First-principles data

With r²SCAN+rVV10, we obtain for the reaction MoCl5 → MoCl4* + Cl* at a full inhibitor layer of benzenethiol (bound by PhSH → C6H5S* + ½ H2; 2.0 per nm²), less one molecule per cell, on pristine Mo(110) (1.54 nm² cell) a q$_{B}$(reacting Cl, TS) from Bader charge analysis of -0.64 e.
Calculations on the reaction [C4H9S]* + Y(MeCp)3 → MeCp* + [C4H9S]Y(MeCp)2 (Y(MeCp)3 = tris(methylcyclopentadienyl)yttrium) at a full inhibitor layer of butanethiol (bound by BuSH + OH* → C4H9S* + H2O; 3.3 per nm²), less one molecule per cell, on OH-terminated amorphous HfO$_{2}$ (6.7 OH nm⁻²) (1.19 nm² cell, gas at 10 Pa) with transition-state theory on r²SCAN+rVV10 (remark: not checked against measurements; from a constrained structure, not a true saddle; one patch of a glass that a learned potential made; the constraint may raise the top; the products lie above the transition state; with estimated vibrations) yield a log10 of the frequency factor for reaction of the adsorbed molecule in s⁻¹ at 250 °C of 13.1 and a log10 of the surface reaction rate constant relative to the adsorbed state, k in s⁻¹, T = 250 °C of -10.2.
With r²SCAN+rVV10, we obtain for HfCl4 adsorbed on a full inhibitor layer of p-toluidine (bound by toluidine → C7H8N* + ½ H2; 1.9 per nm²), less one molecule per cell, on bare Ru(0001) (1.57 nm² cell) a d$_{min}$(Cl_molecule–Ru_surface) of 2.48 angstrom, a shortest Hf–N distance between the molecule and an inhibitor (Hf in the molecule, N in the inhibitor) of 2.26 angstrom, a d$_{min}$(Hf_molecule–Ru_surface) of 2.61 angstrom, a precursor Hf height relative to the top of the undisturbed layer (highest heavy atom) of -0.5 angstrom and a net Bader charge of the adsorbed molecule of -0.28 e.
Calculations on the reaction O-[C3H9Si]* + MoO2Cl2 → O-MoOCl2(O[C3H9Si])* at a full inhibitor layer of (dimethylamino)trimethylsilane (bound by SiMe3(NMe2) + H* → SiC3H9* + C2H7N; 2.8 per nm²) on (0001)-oriented wurtzite ZnO with a hydroxyl-terminated surface carrying 5.6 bridged OH groups/nm² (1.44 nm² cell) with HSE06-D3(BJ)//r²SCAN+rVV10 (remark: not checked against measurements; other bonds change too; the polar slab has an unscreened field; the top may be a constrained point on the way into the layer) yield a ΔE‡ relative to the separated reactants of 0.65 eV.
Calculations on the reaction W(CO)6 → W(CO)5* + CO* at a full inhibitor layer of aniline (bound by aniline → C6H6N* + ½ H2; 4.5 per nm²) on bare TiN(100) (1.78 nm² cell, gas at 10 Pa) with transition-state theory on rev-vdW-DF2//r²SCAN+rVV10 (remark: not checked against measurements; an unconfirmed saddle; its electronic state is in doubt; with estimated vibrations) yield an Arrhenius activation energy E$_{a}$ with the adsorbed state as initial state, T = 250 °C of 2.35 eV, a log10 of the surface reaction rate constant relative to the adsorbed state, k in s⁻¹, T = 250 °C of -11.9 and a log10(forward TOF / s⁻¹) at 250 °C, without the back reaction of -23.1.
With optB88-vdW//r²SCAN+rVV10, we obtain for bis(cyclopentadienyl)dihydridomolybdenum adsorbed on OH-terminated amorphous Ta$_{2}$O$_{5}$ (4.7 OH nm⁻²) (1.27 nm² cell) (remark: not checked against measurements; one patch of a glass that a learned potential made; the slab has a lower form) a molecular adsorption energy (negative if bound) of -1.46 eV.
Calculations on the reaction Ru(tmm)(CO)3 → Ru(tmm)(CO)2* + CO (Ru(tmm)(CO)3 = tricarbonyl(trimethylenemethane)ruthenium) at a full inhibitor layer of (dimethylamino)dimethyl(octyl)silane (bound by SiMe2(nOct)(NMe2) + H* → SiC10H23* + C2H7N; 2.8 per nm²), less one molecule per cell, on amorphous SiO2 with 4.1 OH per nm² (1.45 nm² cell) with HSE06-D3(BJ)//r²SCAN+rVV10 (remark: not checked against measurements; one patch of a glass that a learned potential made; the reference layer relaxed to a lower form; the slab has a lower form) yield an energy change of reaction from isolated reactants to adsorbed products of 0.87 eV.
With r²SCAN+rVV10, we obtain for the reaction Ru(tmm)(CO)3 → Ru(tmm)(CO)2* + CO (Ru(tmm)(CO)3 = tricarbonyl(trimethylenemethane)ruthenium) at a full inhibitor layer of (dimethylamino)trimethylsilane (bound by SiMe3(NMe2) + H* → SiC3H9* + C2H7N; 2.3 per nm²), less one molecule per cell, on rutile SnO$_{2}$(110), hydroxylated (terminal OH: 4.7 nm⁻², bridging OH: 4.7 nm⁻²) (1.29 nm² cell) (remark: not checked against measurements; sensitive to the slab's thickness) an energy change of reaction from isolated reactants to adsorbed products of 0.81 eV and a reaction energy to the fully separated products, referenced to the separated reactants of 0.91 eV.
Calculations on the reaction MoO2Cl2 → MoO2Cl* + Cl* at a full inhibitor layer of butanethiol (bound by BuSH → C4H9S* + ½ H2; 6.1 per nm²), less one molecule per cell, on bare W(110) (1.48 nm² cell) with r²SCAN+rVV10 (remark: not checked against measurements; the inhibitors move aside, over an unknown barrier; the reference layer relaxed to a lower form) yield an energy change of reaction from isolated reactants to adsorbed products of -4.06 eV.
With transition-state theory on HSE06-D3(BJ)//r²SCAN+rVV10, we obtain for the reaction N-H* + MoCp2H2 → N-MoH2(C5H5)* + CpH (MoCp2H2 = bis(cyclopentadienyl)dihydridomolybdenum) at a full inhibitor layer of acetic acid (bound by AcOH + NH2* → C2H3O2* + NH3; 4.3 per nm²), less one molecule per cell, on amorphous Si3N4 with 4.3 NH2 and 4.3 NH per nm² (1.16 nm² cell, gas at 10 Pa) (remark: not checked against measurements; its edge-sharing tetrahedra may be unusually reactive; one patch of a glass that a learned potential made; the slab has a lower form; with estimated vibrations) a log10 of the surface reaction rate constant relative to the adsorbed state, k in s⁻¹, T = 250 °C of -23.3.
With optB88-vdW//r²SCAN+rVV10, we obtain for the reaction GeCl4 → GeCl3* + Cl* (with one of the surface's OH pulled off it and onto the Ge, so that the unit has no bond to the surface) on OH-terminated amorphous Al$_{2}$O$_{3}$ (7.2 OH nm⁻²) (1.11 nm² cell) (remark: r2SCAN+rVV10 missed its lab check on barriers; a lower path may exist; one patch of a glass that a learned potential made; the saddle may be that of another motion; the slab has a lower form) a ΔE‡ relative to the separated reactants of -0.04 eV.
With r²SCAN+rVV10, we obtain for the reaction [C4H7O2]* + Hf(NMe2)4 → NMe2* + [C4H7O2]Hf(NMe2)3* (Hf(NMe2)4 = tetrakis(dimethylamido)hafnium) at a full inhibitor layer of butanoic acid (bound by nPrCOOH → C4H7O2* + ½ H2; 6.1 per nm²), less one molecule per cell, on bare Cu(111) (1.48 nm² cell) an interatomic distance between the reacting hafnium and oxygen atoms at the transition state of 2.11 angstrom, an interatomic distance between the reacting hafnium and nitrogen atoms at the transition state of 2.98 angstrom and an interatomic distance between the reacting nitrogen and copper atoms at the transition state of 2.05 angstrom.
With HSE06-D3(BJ)//r²SCAN+rVV10, we obtain for the reaction O-[C3H9Si]* + Ru(EtCp)2 → O-Ru(EtCp)* + [C3H9Si]EtCp (Ru(EtCp)2 = bis(ethylcyclopentadienyl)ruthenium) at a full inhibitor layer of (dimethylamino)trimethylsilane (bound by SiMe3(NMe2) + H* → SiC3H9* + C2H7N; 3.3 per nm²), less one molecule per cell, on Si0.5Ge0.5(100), with OH on each dimer's Si and H on its Ge, on alternate sides of the row (1.22 nm² cell) (remark: not checked against measurements; from a constrained structure, not a true saddle; one random arrangement of the alloy) a ΔE‡ relative to the separated reactants of 4.57 eV and a reaction barrier from the adsorbed state of 5.56 eV.
With transition-state theory on r²SCAN+rVV10, we obtain for the reaction [C5H14NSi]* + MoO2Cl2 → Cl* + [C5H14NSi]MoO2Cl* at a full inhibitor layer of (dimethylamino)trimethylsilane (bound by SiMe3(NMe2) → SiC5H14N* + ½ H2; 1.9 per nm²) on pristine Ir(111) (1.59 nm² cell, gas at 10 Pa) (remark: not checked against measurements; an unconfirmed saddle; with estimated vibrations) a log10 of the frequency factor for reaction of the adsorbed molecule in s⁻¹ at 400 °C of 13.2 and a log10 of the surface reaction rate constant relative to the adsorbed state, k in s⁻¹, T = 400 °C of 3.7.
With transition-state theory on r²SCAN+rVV10, we obtain for the reaction C4H9S* + H2 → BuSH + H* at a full inhibitor layer of butanethiol (bound by BuSH + OH* → C4H9S* + H2O; 3.8 per nm²) on disordered RuO2 layer on Ru(0001), with 3.8 OH per nm² (a model of ruthenium's native oxide) (1.57 nm² cell, gas at 10 Pa) (remark: this method missed its lab check on layers' densities and losses; a structure isn't fully relaxed; its electronic state is in doubt; one patch of a glass that a learned potential made; other bonds change too) a common logarithm of the rate coefficient for the reverse process (per second) at 250 °C of 2.7, an Arrhenius activation energy for desorption of the gaseous product at 250 °C of 1.89 eV, a lg(A/s⁻¹), desorption of the gaseous product, T = 250 °C of 19.2 and a common logarithm of k$_{des}$ in s⁻¹ for the volatile product at 250 °C of 1.0.
Calculations on the reaction N-H* + Hf(NMe2)4 → N-Hf(NMe2)3* + HNMe2 (Hf(NMe2)4 = tetrakis(dimethylamido)hafnium) at a full inhibitor layer of butanethiol (bound by BuSH + NH2* → C4H9S* + NH3; 3.4 per nm²), less one molecule per cell, on Si(100)-(2×1) with one Si–NH$_{2}$ and one Si–H per dimer and all Si–NH$_{2}$ sites along the same edge of the row (1.18 nm² cell) with rev-vdW-DF2//r²SCAN+rVV10 (remark: not checked against measurements) yield an energy change of reaction from isolated reactants to adsorbed products of -0.16 eV.